Computed values

bare Pt(111), one impact of a neutral 6.8 eV Xe atom, incident at 45° from the normal, on a line that passes 1.17 Å from Pt at the top and 1.94 Å from Pt at the top, slab at 0 K, depths below the host's highest atom, negative above it
functional: r2SCAN molecular dynamics
remark: one trajectory, not a mean
distance between the projectile and the closest atom at time 1.3 fs: 4.46 Å
distance between the projectile and the closest atom at time 24 fs: 3.98 Å
distance between the projectile and the closest atom at time 44.4 fs: 3.51 Å
distance between the projectile and the closest atom at time 64.9 fs: 3.10 Å
distance between the projectile and the closest atom at time 85.9 fs: 2.71 Å
distance between the projectile and the closest atom at time 108.7 fs: 2.23 Å

amorphous gallium zinc oxide with an atomic Ga:Zn ratio of 2:1, Ga atom (neighbours O at 1.85, 1.89, 1.92 and 2.24 Å; H at 1.65 Å; nearest metal Ga at 2.88 Å; 1.65 Å from the defect) at an O vacancy holding one H (charge 0; as H on metal; the missing O was bonded to 3 Ga; nearest metals Ga at 1.7 Å, Ga at 1.7 Å, Ga at 2.0 Å, Ga at 3.3 Å and Zn at 3.4 Å)
functional: r2SCAN
remark: not checked against measurements; a learned potential made the glass; this method's Ga and In couplings were 30 to 70% too small in two measured radicals; the isotropic part lacks core polarization; this form is never the stable one in HSE06
⁶⁹Ga Fermi-contact hyperfine constant: 449 MHz
⁶⁹Ga hyperfine tensor principal component with the smallest absolute value: 429 MHz
⁶⁹Ga HFC tensor principal value of intermediate magnitude: 432 MHz
largest-magnitude principal value of the ⁶⁹Ga hyperfine tensor: 486 MHz

fluorinated (-111) surface of monoclinic ZrO$_{2}$ with 18.0 F atoms per nm², ligand transfer F* + SiCl4 → Cl* + SiFCl3, which hands Cl to a top Zr atom (originally bonded to 5 F and 3 O), simulation cell with a 1.33 nm² cross-section parallel to the surface
functional: rev-vdW-DF2//r2SCAN+rVV10
remark: r2SCAN+rVV10 missed its lab check on barriers; a higher saddle may lie on the way; the starting site has a lower form; the surface is metastable, as it has a lower form
E(TS) − E(adsorbed state): 1.04 eV
ΔE$_{TS}$ (relative to the separated reactants): 0.69 eV
activation energy of the reverse reaction, measured from the adsorbed products: 0.49 eV

amorphous SiO$_{2}$ with 4.1 OH/nm², tricarbonyl(cycloheptatriene)molybdenum adsorbed on a full inhibitor layer of acetic acid (bound by AcOH + OH* → C2H3O2* + H2O; 3.4 per nm²), 1.45 nm² slab cell, gas phase at 10 Pa
functional: transition-state theory on optB88-vdW//r2SCAN+rVV10
remark: not checked against measurements; one patch of a glass that a learned potential made; the slab has a lower form; with estimated vibrations
lg θ$_{eq}$ for molecular adsorption at 250 °C, with no reactions considered: -5.7

tetragonal (P42/nmc) ZrO2 with Gd on 6.25% of the cation sites, Ce on 3.12% of the cation sites and compensating vacancies on 1.56% of the O sites, stress-free, one quasi-random Zr29Gd2CeO63 cell
functional: HSE06
remark: the same calculation in r2SCAN+rVV10 missed its lab check
average low-frequency dielectric constant at constant strain: 44.5
smallest eigenvalue of the static ε$_{r}$ tensor at zero strain change: 22.8
median principal value of the static relative permittivity tensor, constant strain: 53.6
highest principal component of the static clamped-strain permittivity: 57.2

pair of neutral C and Os atoms in vacuum, lowest-lying state found, central collision (b = 0), energy in the centre-of-mass frame
functional: scalar-relativistic LDA
remark: not checked against measurements
r$_{min}$ at 300 eV: 0.640 Å
r$_{min}$ at 1000 eV: 0.4417 Å
r$_{min}$ at 3000 eV: 0.2946 Å

hydroxylated monoclinic HfO2(-111), with 2.3 terminal OH and 2.3 bridging OH per nm², band of the bend of OH bonded to two Hf (the lower in wavenumber of 2 such; 2 modes per cell) at the reacting site before the step O-H* + HfBr4 → O-HfBr3* + HBr, 1.3 nm² cell
functional: r2SCAN+rVV10
remark: such values missed their lab check in r2SCAN+rVV10
lower end of the band's harmonic frequency range: 923 1/cm
harmonic frequency ω of the band's highest-frequency mode: 944 1/cm

trigonal Te, point defect Mg$_\text{i}$
functional: DD-RSH-CAM
remark: a further charge may be stable; a lower state may be missing; this method missed its lab check
highest stable charge state: 2 e
lowest stable charge state: 0.00 e

perovskite SrTiO3 with 1 Sc for Ti and 1 Nb for Ti in 8 formula units, lowest arrangement found, stress-free, space group P1, pseudocubic axes a ≤ b ≤ c
functional: PBEsol
remark: not checked against measurements; functionals give different space groups; omits the quantum motion that keeps real SrTiO3 non-polar; includes local shifts around the defects
mean Ti polar displacement along the a axis: 0.038 Å
mean Ti polar displacement ⟨u$_{b}$⟩: 0.042 Å
average polar displacement of Ti along c: 0.093 Å

the reaction AlH(CH3)2* → Al(CH3)2* + H* on Al/Ni-terminated NiAl(110) precovered with 8.5 CO per nm², 0.94 nm² cell
functional: rev-vdW-DF2
remark: this method missed its lab check on clean surfaces' barriers
reaction barrier measured from the adsorbed reactant: 0.24 eV

conversion of adsorbed cyclic CCCHCHCH into adsorbed CCHCHCHC on Mo$_{3}$Si(110) with Si termination
functional: r2SCAN+rVV10//rev-vdW-DF2
remark: the same calculation in rev-vdW-DF2 missed its lab check
reaction barrier measured from the adsorbed reactant: 1.19 eV

reaction SiH4* → SiH3* + H* on Si-terminated CoSi2(111) precovered with 3.6 CO per nm², 1.12 nm² of surface per periodic cell
functional: RPBE//rev-vdW-DF2
remark: the clean surface's value is doubtful
ΔE$_{a}$,app (covered − clean), with gas-phase reference states: 0.78 eV

interstitial O in a stack of amorphous Al$_{2}$O$_{3}$ between Mo(110) electrodes with 6.2 more O per nm², 1.1 Å from the outermost electrode layer at interface 2, areal density 8.9×10¹³ cm⁻²
functional: LAK
remark: one site in one model
Bader electron transfer from the defect to the electrode: -1.09
net atomic charge of O from Bader analysis: -1.37 e

wurtzite AlN with Y on 8.33% of the cation sites, with the dopants filling adjacent basal planes in turn, stress-free, Al44Y4N48 cell
functional: HSE06
remark: this method missed its lab check
calculated band gap E$_{g}$ (counting any defect levels): 4.6 eV

a single W adatom at a close-packed step of Mo(110)
functional: PBEsol
total-energy difference, adatom at the base of the step minus adatom on the terrace: -0.735 eV

surface reaction PH(ads) → H(ads) + P(ads) on Al/Rh-terminated RhAl(110)
functional: RPBE//rev-vdW-DF2
remark: not checked against measurements
reaction energy with each species adsorbed separately: -0.12 eV